compound	case	functional	DOS near EF (about ±0.2 eV) [states/eV per atom]
B1 lutetium monoselenide	(110) facet, 3.9 Å film	DFT (PBEsol)	0.982